1. amorphous In-Ga-Zn-O (In:Ga:Zn = 1:1:4), Zn atom (neighbours O at 1.96, 1.96, 1.97 and 2.03 Å; nearest metal Zn at 2.87 Å), quenched sample no. 3, free of defects: DFT (r2SCAN) (remark: not checked against measurements; a learned potential made the glass) initial-state ΔBE(Zn 1s) vs. the Zn mean in the defect-free film -0.05 eV
2. InGaZnO₄ in a low-density amorphous state at 5.24 g/cm³, Zn atom (neighbours O at 1.89, 1.95, 1.97 and 2.03 Å; nearest metal Ga at 2.88 Å; 3.46 Å from the defect) at an O vacancy (charge +2; the missing O was bonded to 2 Ga and 1 Zn; nearest metals Ga at 2.2 Å, Zn at 2.3 Å, Ga at 2.6 Å, Zn at 3.0 Å and Ga at 3.3 Å): DFT (r2SCAN) (remark: not checked against measurements; a learned potential made the glass; the structure isn't a minimum in HSE06; includes a lasting rearrangement of the glass; without the cell's charged background, about 0.2 eV higher per unit of positive charge; with the core hole its sign may differ) initial-state ΔBE(Zn 1s) vs. the Zn mean in the defect-free film -0.35 eV, Zn 1s BE shift (initial state only, same atom, defective minus pristine) -0.30 eV
3. amorphous In-Ga-Zn-O (In:Ga:Zn = 1:3:6), Zn atom (bonded to 4 O; 3.83 Å from the defect) at an O vacancy holding one H (charge +1; as H on metal; the missing O was bonded to 1 Ga and 3 Zn; nearest metals Zn at 1.7 Å, Zn at 1.9 Å, Zn at 2.2 Å, Ga at 2.9 Å and Zn at 2.9 Å): DFT (r2SCAN) (remark: not checked against measurements; a learned potential made the glass; without the cell's charged background, about 0.2 eV higher per unit of positive charge; with the core hole its sign may differ) initial-state ΔBE(Zn 1s) vs. the Zn mean in the defect-free film 0.08 eV, Zn 1s BE shift (initial state only, same atom, defective minus pristine) -0.08 eV
4. amorphous InZnO_x (In/Zn = 1/5), Zn atom (neighbours O at 1.90, 1.90 and 1.92 Å; nearest metal Zn at 2.91 Å; 2.17 Å from the defect) at an O vacancy (charge +2; the missing O was bonded to 2 In and 2 Zn; nearest metals In at 1.8 Å, Zn at 2.2 Å, Zn at 2.5 Å, In at 2.9 Å and Zn at 3.2 Å): DFT (r2SCAN) (remark: not checked against measurements; a learned potential made the glass; without the cell's charged background, about 0.2 eV higher per unit of positive charge; with the core hole its sign may differ) initial-state ΔBE(Zn 1s) vs. the Zn mean in the defect-free film 1.05 eV, Zn 1s BE shift (initial state only, same atom, defective minus pristine) 1.03 eV
5. amorphous GaZnO_x (Ga/Zn = 1/1), Zn atom (bonded to 4 O; 3.27 Å from the defect) at interstitial H (charge -1; as H on metal; nearest metals Zn at 1.6 Å, Ga at 2.6 Å, Zn at 2.6 Å, Zn at 3.0 Å and Ga at 3.1 Å): DFT (r2SCAN) (remark: not checked against measurements; a learned potential made the glass; usually not the lowest form at this charge; without the cell's charged background, about 0.2 eV higher per unit of positive charge; with the core hole its sign may differ) initial-state ΔBE(Zn 1s) vs. the Zn mean in the defect-free film 0.15 eV, Zn 1s BE shift (initial state only, same atom, defective minus pristine) -0.23 eV
6. amorphous InZnO_x (In/Zn = 1/3), Zn atom (bonded to 4 O; 3.74 Å from the defect) at an O vacancy holding one H (charge -1; as H on metal; the missing O was bonded to 1 In and 3 Zn; nearest metals Zn at 1.5 Å, Zn at 1.8 Å, In at 2.0 Å, Zn at 2.5 Å and Zn at 3.1 Å): DFT (r2SCAN) (remark: not checked against measurements; a learned potential made the glass; it may ionize in a larger cell; metals trap two of the electrons, and in HSE06 such forms are almost never as stable as charge +1; without the cell's charged background, about 0.2 eV higher per unit of positive charge; with the core hole its sign may differ) initial-state ΔBE(Zn 1s) vs. the Zn mean in the defect-free film 0.21 eV, Zn 1s BE shift (initial state only, same atom, defective minus pristine) 0.03 eV
7. amorphous In-Ga-Zn-O (In:Ga:Zn = 1:3:2), Zn atom (bonded to 4 O; 3.38 Å from the defect) at an O vacancy holding one H (charge +1; as H on metal; the missing O was bonded to 1 In and 2 Ga; nearest metals Ga at 1.9 Å, Ga at 1.9 Å, In at 2.7 Å, Zn at 3.4 Å and In at 3.5 Å): DFT (r2SCAN) (remark: not checked against measurements; a learned potential made the glass; without the cell's charged background, about 0.2 eV higher per unit of positive charge; with the core hole its sign may differ) initial-state ΔBE(Zn 1s) vs. the Zn mean in the defect-free film 0.62 eV, Zn 1s BE shift (initial state only, same atom, defective minus pristine) 0.11 eV
8. amorphous In-Ga-Zn oxide (In:Ga:Zn = 1:2:1), Zn atom (bonded to 4 O; 3.71 Å from the defect) at interstitial H (charge -1; as a hydroxyl; nearest metals Ga at 2.5 Å, Ga at 2.6 Å, Ga at 2.9 Å, Ga at 3.0 Å and Zn at 3.2 Å): DFT (r2SCAN) (remark: not checked against measurements; a learned potential made the glass; metals trap two of the electrons, and in HSE06 such forms are almost never as stable as charge +1; without the cell's charged background, about 0.2 eV higher per unit of positive charge; with the core hole its sign may differ) initial-state ΔBE(Zn 1s) vs. the Zn mean in the defect-free film -0.33 eV, Zn 1s BE shift (initial state only, same atom, defective minus pristine) 0.00 eV